Simulation summary

N(O) substitutional point defect at the 180° domain wall with (010) wall plane in FE orthorhombic Pca2_1 ZrO₂ (with the tetragonal pattern kept and the polar layers in register, charge -1, defect at (0.25, 0.75, 0.25) of the non-polar parent's cell, 3-fold O site, one defect per 54 Å² of wall) was studied in r2SCAN+rVV10, where its shortest N bond length at the most stable site at the domain wall equals 2.06 Å, its Bader atomic charge of N in the minimum-energy configuration at the domain wall equals -1.71 e, its minimum bond length at N in the domain where the defect is lowest in energy equals 2.00 Å and its QB(N), lower-energy domain equals -1.65 e.